Cu (Fm-3m), adsorbed atomic H on the (111) surface, unreconstructed, with the B step (close-packed, with a triangular microfacet), on the vicinal (332) surface with terraces 11.7 Å wide, one H per 7.6 Å of step, with H at the step, in an hcp hollow, bonded to 1 Cu of the step's edge and 2 Cu of the terrace by r2SCAN+rVV10 on rescaled PBEsol geometries (remark: not checked against measurements; sensitive to the k-mesh) -> E − E(most stable terrace site) -0.03 eV
Ru (elemental ruthenium) (P6_3/mmc, no. 194), C adatom on the (0001) surface, close-packed type A step with a fourfold microfacet, unreconstructed (01-19) vicinal slab, step types alternating between A and B, terraces of mean width 10.5 Å, 8.1 Å of step length per C atom, step-bound C forming bonds to Ru atoms, 2 at the step's upper edge and 2 at its foot by GGA-PBEsol (remark: not checked against measurements) -> E − E(most stable terrace site) -0.17 eV
Ag (metallic silver) (Fm-3m, no. 225), Cl adatom on the (111) surface, stepped (332) slab, no reconstruction, step type: B (close-packed, triangular microfacet), terrace width: 13.2 Å, coverage: 1 Cl per 8.6 Å of step, site: step, bonded neighbors: 2 edge Ag by RPBE on rescaled PBEsol geometries (remark: not checked against measurements) -> E − E(most stable terrace site) -0.21 eV